Simulation summary

| Formula | Case | Theory | Remark | Lowest segregation energy E_seg,min with respect to the most stable solute site in bulk Ir (negative if bound) [eV] |
|---|---|---|---|---|
| N at the Σ5 (310)[001] symmetric tilt grain boundary of Ir (fcc) | 1.07 solute atoms/nm² | PBEsol | the same calculation in r2SCAN missed its lab check | -1.68 |